r²SCAN gives orthorhombic MoWPt4 (space group Pmmm) (1:1 superlattice) a density of 19.32 g/cm³, a mean distance to the nearest neighbour of 2.732 Å, a lattice constant a of 2.768 Å, a lattice constant b of 3.963 Å, a lattice constant c of 8.308 Å and a mean distance from W to its 12 nearest neighbours of 2.774 Å.
PET-OMAD-S (machine-learned potential) gives AgIn3As2Se2 (space group P-4m2) a formation energy of -0.28 eV per atom.